Simulation summary

aqueous complexation reaction [In(H2O)6]³⁺ + CHN4⁻ = [In(CHN4)(H2O)5]²⁺ + H2O, ligand, in any protonation state: tetrazolate | ωB97M-V/SMD//B3LYP-D4 with 12 explicit outer waters (remark: this method missed its lab check; the method's mean absolute error on like measurements is 1.8 log units) | log stability constant (log₁₀ K) at 25 °C 5.4 | standard molar Gibbs energy of reaction at 25 °C -30.9 kJ mol⁻¹